DFT results

CuInW2O8 (C2/c) (+1% biaxial strain in the (001) plane, other dimensions held) was studied in AM05, where its strain energy per atom equals 1.881 meV per atom and its average in-plane stress (tensile positive) equals 2.458 GPa.
An atomically thin sheet of Sb2STe2 (-0.75% biaxial strain in its plane) was studied in PET-OMat-S+D3(BJ) (machine-learned potential), where its strain energy per atom equals 0.693 meV per atom and its average in-plane stress σ_2D (+ tensile, − compressive) equals -0.496 N/m.
4H-Au (P63/mmc) (+1.5% uniaxial strain along [0001], other dimensions held) was studied in EAM (force field), where its strain energy per atom equals 2.418 meV per atom and its tension-positive uniaxial stress equals 2.999 GPa.
Within DFT-LDA, GaAl2AsSb2 (P3m1) (-1.5% biaxial strain in the (0001) plane) is found to have a strain energy per atom of 5.098 meV per atom and an average in-plane stress (tensile positive) of -2.147 GPa.
cubic BaTiO3 (Pm-3m) (+1.12% shear strain between [001] and [110]) was studied in rigid-ion Morse (force field), where its strain energy per atom equals 0.655 meV per atom and its shear stress component equals 1.462 GPa.
rock-salt AlN (-1.6% biaxial strain in the (111) plane) was studied in PBE+D4, where its strain energy per atom equals 9.944 meV per atom and its average in-plane stress (tensile positive) equals -12.60 GPa.
Al3P2As (P3m1) (+1.5% uniaxial strain along [0001], other dimensions held) was studied in MS2, where its strain energy per atom equals 2.542 meV per atom and its tension-positive uniaxial stress equals 2.535 GPa.
monoclinic ordered Sc0.25In0.5Ga0.25N (Cm) (-1.5% biaxial strain in the (001) plane, other dimensions held) was studied in SevenNet-0 (machine-learned potential), where its strain energy per atom equals 6.481 meV per atom and its average in-plane stress (tensile positive) equals -4.918 GPa.